Calculated properties

Q: What does rev-vdW-DF2 give for Se7S (Cm)?
A: The volume is 23.7 Å³ per atom.

Task: estimate the PET-OMAD-S (machine-learned potential) result for the (11-20) surface plane of GeSiC (P3m1) (6.7 Å thick layer).
Answer: surface energy 1.06 J/m²

Q: What does DFT (r2SCAN) give for Hf3Ge2 (P4/mbm)?
A: The lattice constant a is 7.115 Å and the lattice constant c is 3.702 Å.
In experiments on it, a = 7.06, c = 3.72 Å (U3Si2 type).

Task: estimate the PBEsol+D3(BJ) result for the (100) surface of In2PBr (Pmn21) (8.3 Å film).
Answer: ionization potential 4.73 eV

Task: estimate the DFT-PBE result for the (110) surface of HfTiC2 (P4/mmm) (8.9 Å film).
Answer: work function 4.05 eV

Q: What does PBE+D3(BJ) give for HfSn3S2Se6 (P3m1)?
A: The calculated widest gap near the Fermi level is 0.558 eV and the calculated gap between filled and empty levels is 0.558 eV.

Task: estimate the vdW-DF2 result for the (0001) surface plane of Fe3Ni2 (R-3m) (12.1 Å thick layer).
Answer: net magnetic moment 1.91 μB per atom

Q: What does optB88-vdW give for the (0001) surface plane of hcp titanium (11.3 Å thick layer)?
A: The density of states within about 0.2 eV of the Fermi level is 1.312 states/eV per atom.

Q: What does hybrid DFT (HSE06) give for a neutral native vanadium interstitial in ZrVSe4 (Pc) (periodic cell with 24 atoms)?
A: The net spin moment of the cell is 9.031 μB and the largest spin moment on one atom is 1.874 μB.

Task: estimate the DFT-PBEsol result for CrCo3Si4 (R3).
Answer: density of states within about 0.4 eV of the Fermi level 0.810 states/eV per atom, spin polarisation near the Fermi level -2.91 % and largest spin moment on one atom 0.093 μB

Q: What does DFT (r2SCAN) give for MgO (Fm-3m)?
A: The calculated smallest direct gap is 5.684 eV.
In the lab, it shows a band gap of 7.8 eV (rock-salt, approximate).

Q: What does GFN1-xTB (tight binding) give for a Ga atom occupying a Si lattice site (site 1 of 3) in Ge4Si3C (R3m) (substitution level 1/12)?
A: The density of states within about 0.4 eV of the Fermi level is 0.217 states/eV per atom.